First-principles data

DFT-HSE06 gives a Te–Te defect pair (Te_Si–Te_Si) in elemental silicon-I (total magnetization (μB): 0 for q = +2, 1 for q = +1) (remark: it has rearranged away from the named sites; such barriers missed their lab check, and real ones can be far lower) an electron capture barrier from Marcus theory (initial charge state +2) of 0.61 eV.

PBE0-D3(BJ)/SMD//B3LYP-D4 predicts that the aqueous cleavage of the Si-O bond of SiF3-OSiH3 (a cluster model of SiO2) by F⁻ (6 further explicit waters, etchant at 1 mol/L, associative path) (remark: this method missed its lab check) has a Gibbs energy ΔG of the post-reactive complex relative to the reactants at infinite separation (25 °C) of -29.3 kJ/mol.

DFT-r2SCAN predicts that ordered Bi-for-Mo substitution (1 per 16 Mo sites) in molybdenum (No. 229) (charge-neutral Mo15Bi cell with Pm-3m symmetry, uniaxial tensile loading along [100], all other stress components relaxed to zero) has a strain perpendicular to both the pulling direction and [010] at 13.5% axial extension of -4.1 %, a strain perpendicular to both the pulling direction and [010] at 15% axial extension of -4.7 % and a strain perpendicular to both the pulling direction and [010] at 17.5% axial extension of -5.6 %.

HSE06 ΔSCF on r2SCAN+rVV10 geometries gives an O atom (bonded to H and O, and to Hf of the surface; donating an H bond to F, donating an H bond to O; one of 2 alike) of intact adsorbed H2O2 on fluorinated monoclinic HfO2(001), with 7.6 bridging F per nm² (coverage 0.95 per nm²) (remark: not checked against measurements; one of several forms of this termination; the surface is metastable, as it has a lower form; less sure, as electrons probably drifted into a level that the hole pulls down) a ΔEB(O 1s) relative to gas-phase H2O2 (O bonded to H and O) of -0.41 eV.

DFT-r2SCAN gives a N–H defect pair (N_O–H_i) in quartz-type germanium oxide (charge +1, C1 symmetry, atom: the defect's H, with 1 N as neighbours) a H···O distance to the nearest acceptor that the N–H bond points toward of 2.14 angstrom, a donor–acceptor distance d(N···O) for the closest acceptor faced by N–H of 3.14 angstrom and a θ(N-H...O) to the closest acceptor in front of the N-H bond of 160 deg.

DD-PBE0 on r2SCAN geometries predicts that an extra Mn atom in organosilicate glass (SiCOH) with two methyl groups to three Si (charge +1, mean over cells) (remark: not checked against measurements; the glass is a bond-switching model) has a migration energy barrier to a distance of 10 Å, referenced to the lowest site of 0.75 eV.

DFT-HSE06 predicts that substitutional Zn on the Al site in α-aluminium oxide (total magnetization (μB): 2 for q = +1, 1 for q = 0) (remark: the carrier changes its orbital on the way; such barriers missed their lab check, and real ones can be far lower) has a classical thermal barrier for hole capture from the 1D configuration-coordinate model, starting charge state 0 of 0.01 eV and a hole capture barrier from Marcus theory (initial charge state 0) of 0.01 eV.

r2SCAN+rVV10 predicts that the reaction Si-O + HBr → Si-Br + H-O of one molecule with one Si-O bond in amorphous SiOₓ with x = 1.75 (modelled as Si40O70) (at one 1.63 Å bond picked for a low transition state, with the attacked Si bonded to 3 O and 1 Si, and the leaving O to 2 Si at an angle of 129° to the bond) (remark: this method missed its lab check on reaction energies; the glass is a bond-switching model) has a G(products) − G(reactants) at 25 °C with each gas at 1 bar of 0.68 eV, a G(products) − G(reactants) at 400 °C with each gas at 1 bar of 1.25 eV and a G(products) − G(reactants) at 900 °C with each gas at 1 bar of 1.99 eV.

G0W0@ωB97X-D3(BJ)//ωB97X-D3(BJ) predicts that gaseous InMe(nBu) (name: butyl(methyl)indium) (remark: not checked against measurements) has a binding energy of occupied level 19, counted from the highest, with levels of like energy grouped of 23.8 eV and a binding energy of occupied level 20, counted from the highest, with levels of like energy grouped of 25.2 eV.

DFT-r2SCAN predicts that a Ga atom (bonded to 4 O; 3.14 Å from the defect) at an O vacancy (charge 0; the missing O was bonded to 1 In and 2 Ga; nearest metals In at 1.7 Å, Ga at 1.8 Å, Ga at 2.6 Å, Ga at 3.1 Å and In at 3.8 Å) in In-Ga-Zn oxide (amorphous, 3:2:1 metal atomic ratio) (remark: such values missed their lab check; a learned potential made the glass) has a gallium-71 quadrupolar coupling C_Q of 17.2 MHz and an electric-field-gradient (EFG) asymmetry η of 0.45.

HSE06 on r2SCAN geometries gives an In atom (bonded to 6 O; 3.41 Å from the defect) at an O vacancy (charge 0; the missing O was bonded to 3 In and 1 Zn; nearest metals In at 2.0 Å, In at 2.1 Å, In at 2.5 Å, Zn at 2.8 Å and In at 3.0 Å) in amorphous In-Zn oxide (In:Zn = 2:1) (remark: such values missed their lab check, which had only other elements; a learned potential made the glass; it may ionize in a larger cell) an indium-115 quadrupolar coupling C_Q of -170 MHz.

HSE06 on r2SCAN geometries gives an In atom (bonded to 5 O; 2.62 Å from the defect) at an O vacancy (charge +2; the missing O was bonded to 1 In and 2 Ga; nearest metals Ga at 2.4 Å, Ga at 2.6 Å, In at 2.6 Å, In at 3.0 Å and Ga at 3.1 Å) in amorphous InGaO_x (In/Ga = 1/5) (remark: such values missed their lab check, which had only other elements; a learned potential made the glass; includes a lasting rearrangement of the glass) an indium-115 quadrupolar coupling C_Q of 439 MHz.

HSE06 on r2SCAN geometries gives a Ga atom (bonded to 4 O at 1.79 to 1.88 Å) (the higher in coupling of 2 such) in amorphous GaZnO_x (Ga/Zn = 2/1) (quenched structure 4, no defects) (remark: such values missed their lab check; a learned potential made the glass) a gallium-71 quadrupolar coupling C_Q of -15.6 MHz.

BEEF-vdW on rev-vdW-DF2 geometries predicts that an ordered monolayer of the phosphonic acid C18H39O3P (R-PO(OH)2 → RPO3H* + ½ H2, R = octadecyl) on adsorbate-free Ti(0001) surface (4.49 × 10¹⁴ molecules/cm², 1 per cell) (remark: not checked against measurements; r2SCAN+rVV10's magnetism here may be an artefact) has a work function Φ of the uncoated substrate of 4.53 eV.

r2SCAN+rVV10 predicts that an F atom (in ClF; bonded to Cl) of reacted ClF3 (split into ClF2 (on In and O) and F (on In)) on bixbyite In2O3 exposing an adsorbate-free (111) plane (0.56 nm⁻² coverage) (remark: other products may be lower) has a bond distance R(F–Cl) of 1.69 angstrom and a Δz above the uppermost heavy atom of the adsorbate-free surface of 2.9 angstrom.

r2SCAN on r2SCAN+rVV10 geometries gives the adsorbed product of the step OH* + HCOOH → O2CH* + H2O on hydroxylated SnO2(110) surface of rutile carrying 4.7 terminal plus 4.7 bridging OH per nm² (0.78 nm⁻² coverage) (remark: the product may have lower forms) an E_vac(with adsorbate) − E_vac(without adsorbate) of 0.01 eV.

DFT-r2SCAN predicts that a freestanding 0.59 nm (001) film of tantalum monoarsenide (No. 109) (thickness: 4 atomic layers, termination: asymmetric (Ta on top), top-side adsorbate: ordered O at 8.4 atoms/nm², temperature: 300 K, transport axis: in-plane <100> with the higher conductance) (remark: not checked against measurements) has a ballistic conductance per unit width at E − EF = -0.2 eV of 3.05 G₀/nm, a ballistic conductance per unit width at E − EF = -0.1 eV of 3.61 G₀/nm, a ballistic conductance per unit width at E − EF = +0.1 eV of 4.17 G₀/nm and a ballistic conductance per unit width at E − EF = +0.2 eV of 4.21 G₀/nm.

DFT-PBEsol gives the [-12-10]-oriented step edge on the (10-10) face of cobalt metal (No. 194) (monolayer-high step on the unreconstructed (40-41) vicinal surface, 15.8 Å wide terraces with closely spaced top two planes, edge termination second lowest in PBEsol energy, with 6-fold coordinated Co as its least coordinated atom) a step relaxation energy per period (unrelaxed minus relaxed) of 129 meV, a number of extra broken bonds per step period relative to the terraces (2.92 Å cutoff) of 3, a step-edge repeat length of 2.45 angstrom and a step height of 2.13 angstrom.

binary-encounter-Bethe (BEB) theory on G0W0 levels//ωB97X-D3(BJ) predicts that gaseous MoOF2 (name: difluorooxomolybdenum) (remark: not checked against measurements) has a total electron impact ionisation cross-section at 10 eV of 0.000249 Å², a total electron impact ionisation cross-section at 12 eV of 0.165 Å², a total electron impact ionisation cross-section at 15 eV of 0.539 Å², a total electron impact ionisation cross-section at 20 eV of 2.10 Å², a total electron impact ionisation cross-section at 30 eV of 4.57 Å² and a total electron impact ionisation cross-section at 50 eV of 7.00 Å².

DFT-HSE06 predicts that Sc on Hf's site in HfZrO4 (Pc) (polar orthorhombic phase, Hf and Zr in alternate (001) planes, charge +1, spin 1, about C1 symmetry, nucleus: O with 1 Sc at 2.15 Å, 1 Hf at 2.25 Å and 1 Zr at 2.27 Å, with the most spin, mean of 2 alike) (remark: a lower, rearranged state exists) has a PAW-sphere p spin population of the atom of 0.659 electrons.

binary-encounter-Bethe (BEB) theory on G0W0 levels//ωB97X-D3(BJ) gives gaseous Sn(iPr)(NMe2)3 (name: tris(dimethylamido)(isopropyl)tin) (remark: this method missed its lab check) a maximum total electron ionization cross section σ_max of 39.8 Å².

harmonic transition-state theory on optB88-vdW//rev-vdW-DF2 gives the elementary step CH3CH(CH3)OH* → CH3CH(CH3)O* + H* on EtCp-covered Ir(111) (1.9 EtCp nm⁻²) (surface cell area 1.61 nm²) (remark: the same calculation in rev-vdW-DF2 missed its lab check on clean surfaces' barriers; any barrier to entering the layer is left out; may be too fast, as any rise to the separated fragments isn't counted) a log10(reaction probability per collision from the gas) at 300 °C, site blocking by the layer ignored of -0.9.

DFT-PBEsol gives (La, Li) co-doped CaTiO3 perovskite (1 La and 1 Li on Ca sites per 8 f.u.) (configuration: lowest-energy found, stress: none, space group: Pm, axes: pseudocubic (a ≤ b ≤ c)) (remark: not checked against measurements) an a of 3.801 angstrom, a lattice parameter b of 3.803 angstrom, a lattice constant c of 3.837 angstrom and a formula unit volume Vfu of 55.45 Å3.

r2SCAN+rVV10 gives the band of the umbrella of CH3 bonded to N (mixed with the antisymmetric deformation of CH3 bonded to N; 6 modes per cell) at the reacting site after the step O-H* + Hf(NMe2)4 → O-Hf(NMe2)3* + HNMe2 on β-Si3N4(0001) with 6.0 OH and 6.0 NH per nm² (1.5 nm² cell) (remark: not checked against measurements; the product may have lower forms) an integrated IR absorption intensity per cell, polarised along the surface normal of 2.7 km/mol.

DFT-r2SCAN predicts that a V_N carrying 2 extra H atoms near the Al2O3/GaN(0001) heterointerface (Ga-face GaN(0001)/Al2O3, interface no. 1, 4.1 Å on the GaN side) (remark: one site in one model; not checked against measurements) has a binding energy (positive if bound) relative to 2 separate atoms of interstitial H 5.1 Å into the GaN (Fermi level at the VBM of GaN) of 0.13 eV, a binding energy (positive if bound) relative to 2 separate atoms of interstitial H 5.1 Å into the GaN (Fermi level at mid-gap of GaN) of 1.90 eV and a binding energy (positive if bound) relative to 2 separate atoms of interstitial H 5.1 Å into the GaN (Fermi level at the CBM of GaN) of 3.74 eV.

HSE06 ΔSCF on r2SCAN geometries predicts that an In atom (neighbours O at 2.17, 2.17, 2.17, 2.18, 2.20 and 2.23 Å; nearest metal In at 3.06 Å; 3.67 Å from the defect) at an O vacancy (charge +2; the missing O was bonded to 3 In; nearest metals In at 2.3 Å, In at 2.5 Å, In at 3.0 Å, In at 3.6 Å and In at 3.7 Å) in amorphous In-Zn oxide (In:Zn = 5:1) (remark: not checked against measurements; a learned potential made the glass; includes a lasting rearrangement of the glass; without the cell's charged background, about 0.2 eV higher per unit of positive charge) has an In 3d core-level binding energy shift relative to the In average in the defect-free film of -0.12 eV.

r2SCAN+rVV10 gives the TaC(100)-supported Re_6 cluster (bare support) (most stable configuration found, no reaction with the surface) (remark: this method missed its lab check) an energy gain per atom on clustering of isolated adatoms (positive if clustering is favorable) of 1.94 eV, a detachment energy of one atom to an isolated adatom of 1.94 eV, a formation energy per atom with respect to bulk metal of 1.70 eV, a per-atom atomisation energy of the adsorbed cluster into gas-phase atoms, leaving the clean slab of 6.26 eV, a ΔE of fission into supported clusters of size 4 and 2 of 2.20 eV and a ΔE of fission into supported clusters of size 3 and 3 of 3.52 eV.

optB86b-vdW on r2SCAN geometries predicts that substitutional Fe on the Mo site in molybdenum monophosphide (No. 187) (remark: not checked against measurements) has a defect formation energy of dissolved Fe, chemical potentials fixed by bulk Fe and bulk Mo of 1.15 eV.

harmonic transition-state theory on RPBE//rev-vdW-DF2 predicts that the dissociation of adsorbed NiCl2 into adsorbed NiCl and Cl on Ni/Si-terminated NiSi(111) at a preadsorbed Si coverage of 2.6 nm⁻² (surface cell area 1.16 nm²) (remark: it may split as it lands) has a log10 of the forward rate coefficient in s⁻¹ at 200 °C of 9.9, a log10 of the forward rate coefficient in s⁻¹ at 300 °C of 10.4 and a log10 of the forward rate coefficient in s⁻¹ at 400 °C of 10.7.

HISS predicts that a P vacancy with added F near the interface of pseudomorphic In0.5Ga0.5As on InP(001) (2.3 Å deep in InP, measured from interface 1) (remark: one site in one model; not checked against measurements) has an energy change upon passivation, with atoms supplied by or released as F2 molecules and the Fermi energy at the center of the In0.5Ga0.5As bandgap (negative when exothermic) of -4.21 eV and a ΔE_pass for HF → 1/2 H2 passivation (exothermic < 0), EF at midgap of In0.5Ga0.5As of -1.17 eV.

r2SCAN+rVV10 gives a surface Zn atom (bonded to 4 O; 2.6 Å below the adsorbate-free surface's top heavy atom) beside reacted Zr(NEtMe)4 (turned into C12H33N4Zr (with H from the slab, on Ga and O)) on amorphous InGaZnO4 bearing 6.9 OH groups per square nanometer (0.43 nm⁻² coverage) (remark: one small patch, and a learned potential made the glass; the surface is metastable, as it has a lower form; other products may be lower) a smallest bonded Zn–O distance of 1.90 angstrom and a largest bond length d(Zn–O) of 2.08 angstrom.

HSE06-D3(BJ)//r2SCAN+rVV10 gives a neutral Sn atom on Al's site in bare (11-20) face of AlN (1.07 nm² supercell) (remark: its k-points omit Γ, so the gap may be too wide; the reference has a trapped carrier, so it depends on that one's depth) a calculated gap of the thin slab with its surface states (with Sn in the third atomic layer) of 1.24 eV, a highest occupied level of the slab (with Sn in the third atomic layer, relative to vacuum) of -3.54 eV, a lowest unoccupied level of the slab (with Sn in the third atomic layer, relative to vacuum) of -2.30 eV, a calculated gap of the thin slab with its surface states (with Sn in the fourth atomic layer) of 0.99 eV, a highest occupied level of the slab (with Sn in the fourth atomic layer, relative to vacuum) of -3.35 eV and a lowest unoccupied level of the slab (with Sn in the fourth atomic layer, relative to vacuum) of -2.35 eV.